W3NbS7Se (Pm, no. 6), (001) in-plane biaxial strain of +2% by PBE+D3(BJ) → lattice constant a 5.670 angstrom, b-axis lattice constant 3.271 angstrom, cell length c 12.00 angstrom, density 7.071 g/cm^3, avg. NN distance rNN 2.434 angstrom, shortest bond length from W to its first coordination sphere 2.413 angstrom
Zn4PbS5 (R3m, no. 160) by PW91 → hole eff. mass (directional harmonic avg.) 0.590 m0
ordered Sn0.5Ge0.5Si2N4 (Pm, no. 6), (001) in-plane biaxial strain of -3% by DFT-PBE → average in-plane stress (tensile positive) -10.55 GPa
NaLiClI (R3m) by WC → calculated energy gap 3.2 eV
antifluorite Mg2Sn (Fm-3m), at 8 GPa by r2SCAN0 → calculated energy gap 1.2 eV [measured: Mg2Sn (antifluorite, Fm-3m) at ambient pressure: band gap 0.21 eV (298 K)]
Sn2CuAuNi4 (R-3m, no. 166), (10-10) in-plane biaxial strain of -3.6% by DFT-PBE → average volume per atom 14 Å3/atom
Ni3MnF8 (P2/m, no. 10), (001) in-plane biaxial strain of -0.8% by LDA+U → net magnetization 0.2 Bohr magnetons per atom
InFe2O4 (R-3m, no. 166), FM state by rSCAN → net magnetization 1.3 Bohr magnetons per atom
PtCoNi2B2 (Fmm2), on the lattice of FeCoNi2B2 by WC → calculated energy gap 0.0 eV
Heusler Co2MnGa (Fm-3m) by DFT-PBEsol → bulk modulus B0 222 GPa
Ti2NbTa2C5 (R3m) by revPBE → DOS within ~0.2 eV of EF 0.307 states/eV per atom
LiAgF4 (P21/c), +4.5% uniaxial strain along [100] by DFT-r2SCAN (remark: doubtful) → hole eff. mass (directional harmonic avg.) 5.128 m0